formula; case; theory; remark; result
c-C(CO)CHCHCHCH/Ir(100); -; rev-vdW-DF2; this method missed its lab check; "binding energy to the surface (negative if bound) -4.08 eV; ΔE_form with H2O, CH4 and H2 gases as the energy reference 5.09 eV"
parallel bilayer of CdI2-type PbCl2 in AbC CaB stacking; stacking order: bottom → top, anions: uppercase; LDA; not checked against measurements; "interlayer sliding energy measured from the AbC AbC registry 65.96 meV per unit cell; van der Waals gap (distance between facing atomic planes) 3.506 Å"
TiN(111), with a full layer of NH in the places of the next N; reaction N-H* + Sn(NMe2)4 → N-Sn(NMe2)3* + HNMe2 (first ligand exchange), 0.93 nm² surface cell; r²SCAN+rVV10; "a structure isn't fully relaxed; the saddle covers only part of the step"; "ZPE contribution to the surface reaction barrier Ea, referenced to the adsorbed reactant -0.10 eV; zero-point vibrational energy (ZPVE) correction to the TS energy, relative to the separated reactants -0.09 eV"
isolated Cr atom on suspended defect-free single-layer 2H-MoS2, strained 2% biaxially in tension; -; RPBE on r²SCAN+rVV10 geometries; the same calculation in r2SCAN+rVV10 missed its lab check; "E_ads at the most favorable site, referenced to the isolated atom, positive for binding 0.85 eV; relative energy of the permeation transition state (reference: isolated atom) 0.94 eV"
Li interstitial in a-Ta4N; relaxed from the largest voids, site-averaged; r²SCAN; "this method missed its lab check; a learned potential made the glass; other atoms move most in some hops; single hops understate the barrier to diffusion"; "activation energy of the lowest-barrier elementary jump 1.91 eV; solution energy at the transition state of the lowest-barrier hop (bulk Li reference) 2.25 eV"
bare Ti(0001); ordered monolayer of the phosphonic acid C10H6F17O3P (R-PO(OH)2 → RPO3H* + ½ H2, R = 1H,1H,2H,2H-perfluorodecyl), 3.37 molecules per nm², 1 per cell; rev-vdW-DF2; "this kind of calculation missed its lab check; r2SCAN+rVV10's magnetism here may be an artefact; such changes were mostly too negative; a packing with broken molecules is lower, so the layer may not last; without spin, though the layer may be magnetic"; coating-induced work function change -1.10 eV
conversion of adsorbed TiCl4 and adsorbed SiH3 into adsorbed TiCl3 and adsorbed SiH3Cl on Si/Ti-terminated Ti5Si3(0001); -; optB88-vdW//rev-vdW-DF2; "the same calculation in rev-vdW-DF2 missed its lab check; the program warned about an electronic state; a much lower path may exist; only an estimate, as no saddle converged; further bonds break past the saddle"; activation energy relative to the separately adsorbed reactants 3.00 eV
a single Mo adatom on two layers of pseudomorphic Pd on W(110); -; RPBE; "the same calculation in r2SCAN+rVV10 missed its lab check on metal adatoms; the adatom is metastable, as it's lower once it enters or rearranges the surface; the added element's arrangement is assumed"; energy of adsorption from the free atom (negative for stable adsorption) -3.696 eV
MoOF4 adsorbed on the Mo(110) surface precovered with 10.7 × 10^14 CO/cm²; surface cell area 1.12 nm²; rev-vdW-DF2; a ligand has nearly left the adsorbed molecule; "shortest F-Mo distance (adsorbate F, surface Mo) 2.15 Å; maximum Mo-F bond length within the adsorbate 2.45 Å; r(Mo–O) within the adsorbate 1.66 Å"
ZrO2 in the tetragonal P42/nmc structure with Nd replacing 6.25% of the cations, charge-balanced by vacancies on 1.56% of the O sites; in-plane cell vectors of the polar phase's (001) plane scaled by 0% biaxial strain, own orientation of lowest energy, one special quasi-random Zr30Nd2O63 cell; HSE06 on r²SCAN+rVV10 geometries; "not checked against measurements; 4f levels left out"; "offset of the highest occupied level from that of the polar Pca2_1 film, aligned at the anions -0.08 eV; conduction-band offset relative to the polar Pca21 film (anion-aligned) 0.68 eV"
chlorinated rutile TiO2(110), with 2.6 terminal Cl and 2.6 bridging Cl per nm²; recoil ejection of TiCl from the surface, T = 0 K, supercell area 1.15 nm², outward normal recoil of the whole TiCl species, with its Ti atom 2.21 Å deeper than the topmost atom and 5 Ti–O bonds to the surface; r²SCAN molecular dynamics; "not checked against measurements; the threshold for a recoil of one of its atoms alone could be quite different"; "critical recoil energy 22.7 eV; threshold recoil energy divided by the unrelaxed removal energy 1.38"
bare monoclinic HfO2(001); "surface Hf atom (bonded to 6 O, and to Cl of the adsorbate; 1.1 Å below the adsorbate-free surface's top heavy atom) beside intact adsorbed BCl3, coverage 0.95 per nm²"; PBEsol ΔSCF on r²SCAN+rVV10 geometries; "its lab check passed, but had no case like this; the surface is metastable, as it has a lower form; at best metastable, as a reacted form is lower; a bond of the surface opens; less sure for a transition metal in a compound"; XPS chemical shift of Hf 4f7/2 from the substrate component -0.25 eV
non-crystalline In-Ga oxide of metal composition In:Ga = 1:2; O atom (neighbours Ga at 1.85 Å (which has 4 O), Ga at 1.89 Å (5 O), In at 2.28 Å (6 O)), melt-quench model no. 1, without defects, 1 eV smearing, energy calibration from the experimental ZnO peak position; r²SCAN with a full core hole; "not checked against measurements; a learned potential made the glass"; "absolute height of the 1st of 2 peaks in the oxygen K-edge absorption spectrum 1.10 Mb; cross section at the 2nd of 2 maxima in the O K-edge NEXAFS 0.89 Mb"
α-cristobalite SiO2(101) with 4.9 Q³ silanols/nm²; "C atom (in a molecule with no bond to the surface; bonded to 2 H, O and C; one of 3 alike) of intact adsorbed Sb(OEt)3, θ = 0.61 nm⁻²"; r²SCAN on r²SCAN+rVV10 geometries; less sure, as electrons probably drifted into a level that the hole pulls down; "Q_Bader of C (final state, incl. core-hole charge) -0.59 e; core-hole-induced increase in the adsorbate's Bader electron count (overestimates CT) 0.07"
bare Au(111); ordered monolayer of the phosphonic acid C12H11O3P (R-PO(OH)2 → RPO3H* + ½ H2, R = biphenyl-4-yl), 4.58 molecules per nm², 2 per cell; BEEF-vdW on rev-vdW-DF2 geometries; "not checked against measurements; without the herringbone reconstruction"; "SAM formation energy per molecule vs the unfunctionalized surface and gas-phase precursor (negative if exothermic) -0.45 eV; surface work function prior to functionalisation 5.38 eV"
Si(100)-(2×1), with one H on each dimer atom; "etch step F2(g) → F (on a further Si) + F (on the site's neighbour Si), with none of the surface's bonds parted (the first reaction of F2 near the Si-Si back bond of (*Si)2(*SiH)SiH; doped with P; P in place of a subsurface Si, two bonds from the site), 1.18 nm² cell"; RPBE//r²SCAN+rVV10; "not checked against measurements; a state is metallic, and so sensitive to the k-mesh; for very heavy doping, and the dopant's effect is uncertain by about 0.1 eV"; E_rxn (product minus isolated reactants) -4.57 eV
SiBr3Cl* → SiBr2Cl* + Br* on the Sc/Si-terminated ScSi(010) surface (lattice constants c < a < b); -; rev-vdW-DF2; "this method missed its lab check; it probably has a faster way to split; the saddle is mainly another motion than the bond's breaking"; "Ea from the adsorbed reactant 0.00 eV; ETS relative to the gas-phase reactant -3.23 eV"
clean wz-ZnO(10-10) surface; "N atom (in C2H6N; bonded to 2 C, and to 2 Zn of the surface) of the adsorbed product of the step SiH(NMe2)3 → SiH(NMe2)2* + NMe2*, θ = 0.75 nm⁻²"; r²SCAN+rVV10; the product may have lower forms; "length of the N–C bond 1.46 Å; shortest N(adsorbate)–Zn(surface) bond length 2.05 Å; longest N–Zn bond length to the surface 2.07 Å; z coordinate relative to the highest non-hydrogen atom of the slab without adsorbate 1.6 Å"
hexafluorobutadiene adsorbed on fluorinated bixbyite Y2O3(111), with 3.1 bridging F per nm²; molecularly adsorbed at 0.52 per nm²; r²SCAN+rVV10; at best metastable, as a reacted form is lower in r2SCAN+rVV10; "shortest adsorbate–surface F–Y distance 2.38 Å; shortest adsorbate–surface C–Y distance 2.55 Å; shortest adsorbate–surface C–O distance 1.31 Å; largest change in C–C bond distance upon adsorption 0.185 Å; maximum change in C–F bond length upon adsorption 0.175 Å"
H in place of one Mo atom 4.1 Å below the Si-terminated Mo3Si(110) surface; H sits at the side of the vacancy, whose formation is included; rev-vdW-DF2; -; "height of the hydrogen atom over the uppermost atoms of the pristine surface -4.66 Å; displacement Δr of H from its nominal lattice site 1.35 Å; H–Mo NN distance 1.88 Å; Bader charge on H -0.34 e; greatest distance moved by a host atom 0.30 Å"
amorphous In-Ga-Zn oxide (In:Ga:Zn = 3:1:1); "O atom (bonded to 2 In, 1 Ga and 1 Zn; 2.64 Å from the defect) at an O vacancy with one H 2.9 Å away (charge -1; as H on metal; the missing O was bonded to 2 In, 1 Ga and 1 Zn; the metals nearest to the vacant site are In at 1.4 Å, Ga at 1.7 Å, In at 2.5 Å, Zn at 2.5 Å and In at 3.6 Å)"; LAK on r²SCAN geometries; "such values missed their lab check; a learned potential made the glass; metals trap two of the electrons, and in HSE06 such forms are almost never as stable as charge +1"; ¹⁷O quadrupole coupling C_Q (eQV_zz/h) -2.83 MHz
m-O2Zr; Sc replacing Zr adjacent to Ti replacing Zr, charge 0, spin 1/2, about C1 symmetry, nucleus: Ti with 7 O at 1.81 to 2.44 Å, part of the defect, 4.21 Å from the atom with the most spin; r²SCAN on HSE06 geometries; a lower, rearranged state exists; integrated spin magnetization in the atom's Voronoi volume -0.002 electrons
a free-standing (001) film of 6 cation layers cut from monoclinic (P21/c) Hf0.5Zr0.5O2; Hf and Zr in alternate planes, 2×1 cell, bare, doped with 2 Nd for Hf and 1 O vacancy per 53 Å² cell, dopants in the middle layers; one-shot HSE06 on r²SCAN+rVV10 orbitals and geometries; "not checked against measurements; the k-mesh can miss a band edge; 4f levels left out"; "surface ionization energy, face with the higher undoped-film vacuum level 8.32 eV; IE at the face with the lower vacuum level in the undoped film 8.12 eV; EA, face with the higher undoped vacuum level 3.56 eV; EA on the side with the lower vacuum level before dopant incorporation 3.36 eV; computed Eg (counting any surface states) 4.76 eV"
bilayer of GaSe-type Ga2SSe (S-Ga-Ga-Se from the bottom) sliding from AbbA BccB to AbbA CaaC stacking; stacking order: bottom → top, anions: uppercase; LDA; "not checked against measurements; the LDA lacks long-range dispersion"; interlayer binding energy (in AbbA BccB stacking) 8.81 meV/Å²